HSE06-D3(BJ)//r2SCAN+rVV10 run on Si(001)-(2×1):Cl with rebonded SB steps, reaction H2(g) + Cl* → H* + HCl(g) (exchange with a surface group; the two bonds swap partners) at a surface Si atom that is rebonded to a step, 4.73 nm² slab cell (remark: not checked against measurements) finished: pre-reaction adsorption energy, negative when bound = -0.11 eV, energy of the separated products relative to the separated reactants = 0.73 eV, pre-desorption reaction energy, from separated reactants to adsorbed products = 0.77 eV